{"compound": "BaAlSnH", "space_group": "P3m1", "method": "HISS", "calculated band gap [eV]": 1.2}
{"compound": "Sc2NiAg", "space_group": "P4/mmm", "system": "(110) facet, t_film = 9.0 Å", "method": "r2SCAN+rVV10", "calculated band gap [eV]": 0.0}
{"compound": "Y3NiIn5", "space_group": "P-62m", "system": "(10-10) facet, t_film = 19.1 Å", "method": "HSEsol", "calculated band gap [eV]": 0.0}
{"compound": "Zr2Nb2Fe4As3P", "space_group": "Pm", "method": "DFT-LDA", "calculated band gap [eV]": 0.0}